bare β-Si3N4(0001), surface Si atom (bonded to 3 N, and to C of the adsorbate; 0.2 Å below the adsorbate-free surface's top heavy atom) beside intact adsorbed dicobalt hexacarbonyl tert-butylacetylene, coverage 0.67 per nm²
functional: PBEsol ΔSCF on r2SCAN+rVV10 geometries
remark: its lab check passed, but had no case like this; the surface is metastable, as it has a lower form; partly dissociated, with a bond stretched by over 18%; at best metastable, as a reacted form is lower; a bond of the surface opens
core-level Si 2p3/2 binding energy (from the vacuum level of the adsorbate-free surface, calibrated to one measured line): 106.47 eV
core-level Si 2p3/2 binding-energy shift (relative to the substrate's own line): -0.26 eV

(101)-oriented α-cristobalite SiO2 with surface concentrations of 2.4 × 10¹⁴ OSi(CH3)3/cm² and 2.4 × 10¹⁴ OH/cm², Si atom (bonded to 2 Cl, and to O of the surface) of intact adsorbed SiCl2, adsorbed at a surface density of 0.61 × 10¹⁴ per cm²
functional: PBEsol ΔSCF on r2SCAN+rVV10 geometries
remark: its lab check passed, but had no case like this; one of several forms of this termination; at best metastable, as a reacted form is lower
core-level Si 2p3/2 binding energy (from the vacuum level of the adsorbate-free surface, calibrated to one measured line): 106.93 eV
core-level Si 2p3/2 binding-energy shift (relative to the substrate's own line): -0.65 eV